Q: What does DFT-PBEsol give for an Ag_Cu center in CFTS (Fmm2) (substituted fraction x = 1/8)?
A: The net spin moment of the cell is 0.000 μB and the largest spin moment on one atom is 2.834 μB.

Q: What does DFT (LDA) give for lutetium scandate (P3m1)?
A: The energy of formation is -3.98 eV per atom.

Task: estimate the DFT-PBE result for scandium monosulfide (Immm).
Answer: density of states within about 0.4 eV of the Fermi level 0.543 states/eV per atom, Drude plasma energy (mean over directions) 6.509 eV and resistivity times mean free path, ρλ (mean over directions) 8.715 10⁻¹⁶ Ω m²

Task: estimate the RPBE+D3+SOC result for Sn2TeS2Se (Cm).
Answer: calculated band gap 0.00 eV

In experiments on the (110) surface of GaAs (F-43m), the ionisation energy is 5.47 eV ((110) face, 300 K, photoelectric threshold).
Task: estimate the DFT-PBE result for the (110) surface plane of zinc-blende gallium arsenide (F-43m) (14.2-Å-thick slab).
Answer: ionization potential 4.91 eV

Q: What does DFT (LDA) give for a sheet of CdCl2-type CoCl2 (R-3m) (4 layers)?
A: The largest spin moment on one atom is 2.450 μB.

Q: What does DFT (LDA) give for a P_O center (next to 4 Y) in lanthanum yttrium oxide (P-3m1) (substituted fraction x = 1/18)?
A: The lattice constant a is 3.826 Å, the lattice constant c is 11.82 Å, the mean distance from the doped site to its 4 nearest neighbours is 2.637 Å and the change in volume per atom is 5.383 %.

Q: What does PET-OMat-S (machine-learned potential) give for Nb3TaP4 (Pmm2)?
A: The bulk modulus is 190 GPa.

Task: estimate the DFT-PBEsol result for a neutral Fe-on-Ga antisite in MnFeCoGa (F-43m) (32-atom cell, from the pure elements) (remark: doubtful).
Answer: defect formation energy 0.81 eV

Task: estimate the AM05 result for Hg substituting for Cu (4-fold site) in Cu4SnAs10 (R3m) (1 in 8) (remark: doubtful: it includes the strain energy of another functional's geometry).
Answer: substitution energy 0.50 eV

Task: estimate the DFT-PBE result for GaAl3Lu4O12 (R3).
Answer: energy of formation -3.07 eV per atom

Task: estimate the MACE-MPA-0 (machine-learned potential) result for a V_In⁰ center (site 1 of 2) in AlGa3In2As6 (Pm) (24-atom supercell, referenced to the pure elements).
Answer: defect formation energy 2.10 eV